BEEF-vdW predicts that Fe2Al3Ga in Fd-3m (in the Fe2Al3Si lattice) has a density of states within about 0.4 eV of the Fermi energy of 0.679 states/eV per atom.
DFT-HSE06 gives Ca2CoAu3 in C2/m a volume of 20.8 Å³ per atom.
DFT-r2SCAN predicts that Ge5SSe3Te in R3m has a m_e* of 0.25 mₑ.
DFT-PBEsol predicts that Sc2HfNiCu2Al3 in Amm2 (biaxially strained by +1.2% in the (001) plane) has a volume of 16.1 Å³ per atom.
SG4 predicts that SrIr2P2 in I4/mmm (+1.5% strain applied along the [110] axis) has a density of states within about 0.2 eV of the Fermi energy of 0.380 states/eV per atom, an elastic strain energy of 3.563 meV atom⁻¹ and a σ (uniaxial, tension positive) of 4.099 GPa.
DFT (LDA) predicts that ReMo2PtTe8 in P2/m has a density of states within about 0.4 eV of the Fermi energy of 0.845 states/eV per atom.
DFT-r2SCAN gives NiNbGe2 in P4/nmm (FM state) a density of states within about 0.4 eV of the Fermi energy of 0.462 states/eV per atom, a spin polarization near the Fermi level of -24.49 % and a largest atomic spin magnetic moment of 0.410 μB.
SevenNet-l3i5 (machine-learned potential) gives ReRu3Co2 in Amm2 a formation enthalpy of 0.02 eV atom⁻¹.